Simulation summary

formula	symmetry	case	functional	remark	result
PbCaFeBiO₆	F-43m	-	revTPSS	doubtful	density of states within about 0.2 eV of the Fermi level 0.233 states/eV per atom; spin polarisation near the Fermi level -78.21 %
fcc elemental silver	-	-	optB88-vdW	doubtful	density of states within about 0.2 eV of the Fermi level 0.273 states/eV per atom
Zr₂Ti₂VN₅	R-3m	-	DFT-PBEsol	-	density of states within about 0.2 eV of the Fermi level 0.470 states/eV per atom
HfZr₂Se₆	P-3m1	-	DFT-r2SCAN	doubtful	density of states within about 0.2 eV of the Fermi level 0.233 states/eV per atom
CuHgO₂	P3m1	-	DFT-PBE	-	density of states within about 0.2 eV of the Fermi level 0.792 states/eV per atom; mean Fermi velocity 1.903 10⁵ m/s
cobalt monoselenide	P6₃/mmc	-3.6% uniaxial strain along [0001]	DFT-r2SCAN	-	density of states within about 0.2 eV of the Fermi level 0.831 states/eV per atom; energy relative to the unstrained cell 7.420 meV/atom; uniaxial stress, positive in tension -4.864 GPa
MgLuIn3Al3	P-4m2	on the lattice of MgLuIn3Ga3	DFT-PBE	-	density of states within about 0.2 eV of the Fermi level 0.425 states/eV per atom
TiWN₂	P-6m2	+2% biaxial strain in the (0001) plane	DFT-r2SCAN	doubtful: the average over energy may be far from the value at the Fermi level itself, and can even change the other way	density of states within about 0.2 eV of the Fermi level 0.438 states/eV per atom
TaNbSe₅	I4mm	-	DFT (LDA)	-	density of states within about 0.2 eV of the Fermi level 0.544 states/eV per atom
LaPt₂Si	R-3m	+2% uniaxial strain along [11-20]	BLYP	-	density of states within about 0.2 eV of the Fermi level 0.542 states/eV per atom; mean Fermi velocity 5.699 10⁵ m/s; energy relative to the unstrained cell 2.407 meV/atom; uniaxial stress, positive in tension 1.665 GPa
tetragonal tungsten silicide	I4/mmm	-1% uniaxial strain along [100]	WC	-	density of states within about 0.2 eV of the Fermi level 0.088 states/eV per atom
Fe₂CoPd	P4/mmm	-2.4% biaxial strain in the (001) plane	DFT-PBE	-	density of states within about 0.2 eV of the Fermi level 0.847 states/eV per atom; mean Fermi velocity 3.042 10⁵ m/s; spin polarisation near the Fermi level -63.48 %; largest spin moment on one atom 2.812 μB; mean in-plane stress, positive in tension -4.137 GPa
ZrTiMo2Si4	Pmm2	-	WC	-	density of states within about 0.2 eV of the Fermi level 0.559 states/eV per atom
tantalum(IV) telluride	-	2D form	DFT (LDA)	-	density of states within about 0.2 eV of the Fermi level 1.011 states/eV per atom
Ti₆SnSb	P-6m2	at 7.5 GPa	SCAN	-	density of states within about 0.2 eV of the Fermi level 1.106 states/eV per atom
NbSiC2	R3m	-	DFT-PBEsol	-	density of states within about 0.2 eV of the Fermi level 0.465 states/eV per atom; mean Fermi velocity 3.355 10⁵ m/s
NiAs-type AuSn	-	-	DFT (LDA)	-	density of states within about 0.2 eV of the Fermi level 0.319 states/eV per atom; mean Fermi velocity 11.58 10⁵ m/s
SnSeTe	P3m1	-1% biaxial strain in the (0001) plane	PBE+D3(BJ)	-	density of states within about 0.2 eV of the Fermi level 0.498 states/eV per atom; mean Fermi velocity 6.703 10⁵ m/s; energy relative to the unstrained cell 1.029 meV/atom; mean in-plane stress, positive in tension -0.328 GPa
TiNbWN3	P3m1	-	DFT-PBEsol	-	density of states within about 0.2 eV of the Fermi level 0.419 states/eV per atom
TiNiTl	P-62m	-	DFT-PBEsol	-	density of states within about 0.2 eV of the Fermi level 0.684 states/eV per atom; spin polarisation near the Fermi level 29.32 %; largest spin moment on one atom 0.243 μB
Ru₃Pt	Imm2	+0.75% biaxial strain in the (001) plane	DFT-r2SCAN	-	density of states within about 0.2 eV of the Fermi level 1.074 states/eV per atom; mean Fermi velocity 3.956 10⁵ m/s; energy relative to the unstrained cell 3.004 meV/atom; mean in-plane stress, positive in tension 4.551 GPa
monoclinic cobalt monogermanide	C2/m	+2.4% biaxial strain in the (001) plane, other dimensions held	DFT-PBEsol	-	density of states within about 0.2 eV of the Fermi level 0.604 states/eV per atom; energy relative to the unstrained cell 16.93 meV/atom; mean in-plane stress, positive in tension 8.456 GPa
rock-salt cerium monoxide	-	-	DFT-PBEsol	doubtful	density of states within about 0.2 eV of the Fermi level 1.277 states/eV per atom
PtPdGeSi	Pmc2₁	+1.6% uniaxial strain along [001]	DFT-PBE	-	density of states within about 0.2 eV of the Fermi level 0.249 states/eV per atom